First-principles data

Within r²SCAN+rVV10, F adatom on a freestanding 2H-MoS2 monolayer (remark: not checked against measurements) is found to have a binding energy of the free neutral atom to the sheet (positive if bound) of 1.39 eV. Within HSE, Hf adatom on a freestanding 2H-MoSe2 monolayer (remark: the same atoms are lower as another defect; not checked against measurements) is found to have a binding energy of the free neutral atom to the sheet (positive if bound) of 1.74 eV.